Calculated properties

Crystal; Space group; Functional; Linear specific heat coefficient [mJ/(mol K²)]
Ti4In2CN; P-3m1; PBEsol with the coupling to phonons; 10.47
Pd2CuAgH2; Cmmm, No. 65; PBEsol with the coupling to phonons; 3.28